Calculated properties

formula	space group	system	theory	remark	result
a-InGaZnO4 (cooling rate 3 K/ps)	-	O atom (bonded to 2 In and 1 Zn; 3.94 Å from the defect) at an O vacancy (charge +2; the missing O was bonded to 3 Ga; nearest metals Ga at 1.6 Å, Ga at 2.1 Å, Ga at 2.7 Å, Ga at 2.7 Å and In at 3.2 Å)	HSE06 on r2SCAN geometries	such values missed their lab check; a learned potential made the glass; includes a lasting rearrangement of the glass	quadrupole coupling C_Q of ¹⁷O 6.45 MHz
indium zinc oxide (amorphous, 2 In per 1 Zn)	-	O atom (bonded to 2 In and 2 Zn; 3.32 Å from the defect) at an O vacancy (charge +2; the missing O was bonded to 4 In; nearest metals In at 2.1 Å, In at 2.3 Å, In at 2.5 Å, In at 2.6 Å and In at 3.3 Å)	DFT-r2SCAN	such values missed their lab check; a learned potential made the glass	quadrupole coupling C_Q of ¹⁷O 2.79 MHz; field-gradient asymmetry η 0.60
clean Ru(0001) surface	-	band of the Ru-C stretch of CH bonded to two C, Pt and Ru (mixed with the skeletal bend at CH bonded to two C, Pt and Ru; 2 modes per cell) at the reacting site after the step Pt(MeCp)Me3 → C9H15Pt* + H* (Pt(MeCp)Me3 dissociates at a C-H bond of the ring's methyl), 1.0 nm² cell	r2SCAN+rVV10	such values missed their lab check in r2SCAN+rVV10; the product may have lower forms	harmonic wavenumber of the band's lowest mode 331 cm-1; harmonic wavenumber of the band's highest mode 352 cm-1
beta-Ga2O3	C2/m	Ag on Ga's site, charge +1, spin 1/2, on the Ga site with 6 O at a mean 2.00 Å, about C1 symmetry, nucleus: Ga with 6 O at 1.93 to 2.04 Å, 4.97 Å from the atom with the most spin	r2SCAN on HSE06 geometries	the isotropic part lacks core polarization; in a test radical the isotropic part was over 25% off the all-electron value	isotropic ⁶⁹Ga hyperfine coupling a -22.3 MHz; axial ⁶⁹Ga hyperfine coupling b (A∥ = a + 2b) 0.60 MHz
rutile germania	-	Au replacing Ge (AuGe), charge 0, spin 1/2, about C2h symmetry, nucleus: Ge with 6 O at 1.86 to 1.91 Å, 3.47 Å from the atom with the most spin, mean of 4 alike	DFT-HSE06	the isotropic part lacks core polarization	isotropic ⁷³Ge hyperfine coupling a -1.45 MHz; axial ⁷³Ge hyperfine coupling b (A∥ = a + 2b) -0.14 MHz
a Ga vacancy near the interface of Al2O3 on Ga-terminated GaAs(001)	-	6.1 Å into the GaAs from interface 1, the upper cation-terminated (001) face of GaAs against Al2O3, at a site bonded to 4 As	TASK	one site in one model; a metastable level in HSE06; not converged with the cell's size; a broken-symmetry spin state; the same calculation in HSE06 missed its lab check	transition level above valence band of GaAs (-1/-2) 0.29 eV
amorphous In-Ga oxide (In:Ga = 1:2)	-	Ga atom (neighbours O at 1.81, 1.88 and 1.94 Å; H at 1.53 Å; nearest metal Ga at 3.04 Å; 1.53 Å from the defect) at an O vacancy holding two H (charge 0; as two H on metals; the missing O was bonded to 2 Ga; nearest metals Ga at 1.7 Å, Ga at 1.9 Å, Ga at 2.6 Å, In at 3.4 Å and In at 3.5 Å)	DFT-r2SCAN	such values missed their lab check; a learned potential made the glass; includes a lasting rearrangement of the glass	quadrupole coupling C_Q of ⁷¹Ga -33.3 MHz; field-gradient asymmetry η 0.74
non-crystalline GeSe2	-	reaction Se-Se + CH3OH → Se-OCH3 + H-Se of one molecule with one Se-Se bond, at one 2.35 Å bond picked as typical, with the attacked Se bonded to 1 Se and 1 Ge, and the leaving Se to 1 Se and 1 Ge at an angle of 97° to the bond	PBE0-D3(BJ) on r2SCAN+rVV10 geometries	barely checked against measurements; a learned potential made the glass; probably about 0.2 eV too low, to judge by coupled cluster on molecules	activation barrier (from the molecule's lowest state beside the bond) 2.56 eV
amorphous In-Ga-Zn oxide (In:Ga:Zn = 4:1:1)	-	Ga atom (bonded to 4 O; 3.34 Å from the defect) at interstitial H (charge -1; as H on metal; nearest metals Ga at 1.6 Å, In at 2.8 Å, In at 3.1 Å, In at 3.3 Å and Ga at 3.3 Å)	DFT-r2SCAN	such values missed their lab check; a learned potential made the glass; usually not the lowest form at this charge	quadrupole coupling C_Q of ⁷¹Ga -25.8 MHz; field-gradient asymmetry η 0.66
CH3 adsorbed on Si-terminated CoSi2(111) precovered with 3.6 CO per nm²	-	1.12 nm² cell	optB88-vdW//rev-vdW-DF2	the same calculation in rev-vdW-DF2 missed its lab check on clean surfaces	adsorption energy (negative if bound) -2.47 eV; change in adsorption energy from the clean surface (positive if weaker) -0.15 eV
Si2CN4	Aea2	interstitial B	G₀W₀@r2SCAN + r2SCAN relaxation energies	a lower state may be missing; a charge may not be stable; the host's gap may be too narrow; not converged with the cell's size; not checked against measurements	transition level above valence band (+1/0) 3.97 eV; transition level above valence band (0/-1) 3.84 eV
O vacancy plus S close to the interface between monoclinic-phase HfO2(001) and amorphous SiO2	-	0.7 Å into the monoclinic HfO2 from interface 1	DFT-HSE06	one site in one model	net spin moment (charge state +1) 1 μB; length of the S atom's shortest bond, to Hf (charge state +1) 2.459 Å; intrinsic atomic orbital (IAO) charge of the S atom (charge state +1) -0.21 e; largest Hirshfeld spin of one atom, on S (charge state +1) 0.65 μB
titanium disilicide (TiSi2)	P6222	C40 structure, in shear on (0001) along [-12-10], other stresses relaxed	DFT-r2SCAN	-	strain energy (at 1.4% shear strain) 0.9 meV/atom; strain energy (at 3.5% shear strain) 5.4 meV/atom; strain energy (at 7% shear strain) 21.2 meV/atom; strain energy (at 10.5% shear strain) 46.5 meV/atom; strain energy (at 14% shear strain) 79.1 meV/atom; strain energy (at 17.5% shear strain) 117.2 meV/atom
gaseous SiClBr2	-	name: dibromochlorosilyl radical	G0W0@ωB97X-D3(BJ)//ωB97X-D3(BJ)	not checked against measurements	binding energy of occupied level 13 (counted from the highest, with levels of like energy grouped) 17.0 eV; binding energy of occupied level 14 (counted from the highest, with levels of like energy grouped) 17.5 eV; binding energy of occupied level 15 (counted from the highest, with levels of like energy grouped) 24.7 eV; binding energy of occupied level 16 (counted from the highest, with levels of like energy grouped) 25.0 eV; binding energy of occupied level 17 (counted from the highest, with levels of like energy grouped) 26.1 eV
amorphous Ga-Zn oxide (Ga:Zn = 5:1)	-	Ga atom (with a share of the trapped electrons; neighbours O at 1.84, 1.90 and 1.96 Å; nearest metal Ga at 2.39 Å; 1.56 Å from the defect) at an O vacancy (charge 0; the missing O was bonded to 3 Ga; nearest metals Ga at 1.5 Å, Ga at 1.6 Å, Ga at 2.8 Å, Ga at 3.1 Å and Ga at 3.7 Å)	HSE06 ΔSCF on r2SCAN geometries	not checked against measurements; a learned potential made the glass	core-level Ga 2p binding-energy shift (relative to its element's mean in the defect-free film) -0.19 eV
gas-phase dissociative ionization e⁻ + AlMe2(NC4H8) → AlMe(NC4H8) + CH3⁺ + 2 e⁻	-	ligand: pyrrolidino	ωB97M-V//ωB97X-D3(BJ)	not checked against measurements	thermochemical threshold energy at 0 K 13.44 eV